Simulation summary

## single HCl molecule on a pristine freestanding hexagonal SiO2 bilayer, at the transition state for passing through
r2SCAN+rVV10 results
frozen-sheet ν̃_harm of the highest guest mode: 2863 1/cm
2nd highest guest harmonic frequency in the rigid-sheet approximation: 458 1/cm
wavenumber of the guest's 3rd highest vibration in the harmonic approximation (sheet immobilized): 334 1/cm
4th highest harmonic vibrational frequency of the guest with the sheet fixed: 259 1/cm
5th highest harmonic vibrational frequency of the guest with the sheet fixed: 165 1/cm
imaginary frequency along the path in the rigid-sheet approximation: 139 1/cm

## one He atom on free-standing monolayer h-BN with a four-atom hole (one N and its three neighbours) whose 6 rim atoms each carry one H, at the transition state for passing through
r2SCAN+rVV10 results
frozen-sheet ν̃_harm of the highest guest mode: 408 1/cm
2nd highest guest harmonic frequency in the rigid-sheet approximation: 296 1/cm
imaginary frequency along the path in the rigid-sheet approximation: 145 1/cm

## free-standing porous graphene (ten atoms of two edge-sharing hexagons removed, all 8 rim atoms singly H-terminated) with one NH3 molecule on it, at the transition state for passing through
r2SCAN+rVV10 results
7th highest harmonic vibrational frequency of the guest with the sheet fixed: 275 1/cm
8th highest harmonic vibrational frequency of the guest with the sheet fixed: 263 1/cm
9th highest harmonic vibrational frequency of the guest with the sheet fixed: 167 1/cm
10th highest harmonic vibrational frequency of the guest with the sheet fixed: 137 1/cm
imaginary frequency along the path in the rigid-sheet approximation: 138 1/cm

## one Br atom on freestanding N-doped porous graphene (one C₆ ring removed, N substituting for the 6 rim atoms), where it lands
r2SCAN+rVV10 results
remark: within the noise
frozen-sheet ν̃_harm of the highest guest mode: 72 1/cm
2nd highest guest harmonic frequency in the rigid-sheet approximation: 53 1/cm
wavenumber of the guest's 3rd highest vibration in the harmonic approximation (sheet immobilized): 18 1/cm

## one CH4 molecule on free-standing monolayer h-BN with a triangular nine-atom hole (six B and three N) whose 9 rim atoms each carry one H, at the transition state for passing through
r2SCAN+rVV10 results
frozen-sheet ν̃_harm of the highest guest mode: 3150 1/cm
2nd highest guest harmonic frequency in the rigid-sheet approximation: 3137 1/cm
wavenumber of the guest's 3rd highest vibration in the harmonic approximation (sheet immobilized): 3137 1/cm
4th highest harmonic vibrational frequency of the guest with the sheet fixed: 3030 1/cm
5th highest harmonic vibrational frequency of the guest with the sheet fixed: 1571 1/cm
6th highest harmonic vibrational frequency of the guest with the sheet fixed: 1534 1/cm

## one Kr atom on free-standing pristine graphene, at the transition state for passing through
r2SCAN+rVV10 results
remark: bonds of the sheet break open
frozen-sheet ν̃_harm of the highest guest mode: 313 1/cm
2nd highest guest harmonic frequency in the rigid-sheet approximation: 193 1/cm

## one boron atom on defect-free free-standing hexagonal bilayer SiO2, where it lands
r2SCAN+rVV10 results
remark: within the noise
wavenumber of the guest's 3rd highest vibration in the harmonic approximation (sheet immobilized): 96 1/cm

## one S atom on free-standing pristine hexagonal bilayer SiO2, where it lands
r2SCAN+rVV10 results
remark: within the noise
frozen-sheet ν̃_harm of the highest guest mode: 42 1/cm
2nd highest guest harmonic frequency in the rigid-sheet approximation: 20 1/cm
wavenumber of the guest's 3rd highest vibration in the harmonic approximation (sheet immobilized): 16 1/cm

## Ar/V_C-graphene (one Ar atom, single vacancy, free-standing sheet), at the transition state for passing through
r2SCAN+rVV10 results
frozen-sheet ν̃_harm of the highest guest mode: 337 1/cm
2nd highest guest harmonic frequency in the rigid-sheet approximation: 228 1/cm
imaginary frequency along the path in the rigid-sheet approximation: 196 1/cm

## one Se atom on free-standing monolayer h-BN with a single B vacancy, where it lands
r2SCAN+rVV10 results
frozen-sheet ν̃_harm of the highest guest mode: 303 1/cm
2nd highest guest harmonic frequency in the rigid-sheet approximation: 283 1/cm
wavenumber of the guest's 3rd highest vibration in the harmonic approximation (sheet immobilized): 200 1/cm

## unsupported single-layer h-BN containing one N monovacancy (V_N) with a single S atom on it, the relaxed defect's two sides differ, and one is called the upper, at the transition state for passing through
r2SCAN+rVV10 results
frozen-sheet ν̃_harm of the highest guest mode: 650 1/cm
2nd highest guest harmonic frequency in the rigid-sheet approximation: 622 1/cm
harmonic wavenumber of the guest with the sheet held still (3rd highest mode, negative if imaginary): -167 cm-1

## one Cl atom on free-standing pristine monolayer h-BN, at the transition state for passing through
r2SCAN+rVV10 results
remark: bonds of the sheet break open
frozen-sheet ν̃_harm of the highest guest mode: 488 1/cm
2nd highest guest harmonic frequency in the rigid-sheet approximation: 225 1/cm

## one Cl atom on free-standing graphene with a six-atom hole (one ring) whose 6 rim atoms each carry one H, at the transition state for passing through
r2SCAN+rVV10 results
frozen-sheet ν̃_harm of the highest guest mode: 299 1/cm
2nd highest guest harmonic frequency in the rigid-sheet approximation: 269 1/cm
harmonic wavenumber of the guest with the sheet held still (3rd highest mode, negative if imaginary): -144 cm-1

## one Br atom on free-standing monolayer h-BN with a single B vacancy, where it lands
r2SCAN+rVV10 results
remark: within the noise
wavenumber of the guest's 3rd highest vibration in the harmonic approximation (sheet immobilized): 72 1/cm

## one N atom on free-standing pristine hexagonal bilayer SiO2, at the transition state for passing through
r2SCAN+rVV10 results
frozen-sheet ν̃_harm of the highest guest mode: 248 1/cm
2nd highest guest harmonic frequency in the rigid-sheet approximation: 245 1/cm
harmonic wavenumber of the guest with the sheet held still (3rd highest mode, negative if imaginary): -152 cm-1

## one Ne atom on free-standing monolayer 1H-WSe2 with two Se vacancies, one in each face and as close as they can be, at the transition state for passing through
r2SCAN+rVV10 results
remark: bonds of the sheet break open; new bonds form within the sheet
frozen-sheet ν̃_harm of the highest guest mode: 268 1/cm
2nd highest guest harmonic frequency in the rigid-sheet approximation: 171 1/cm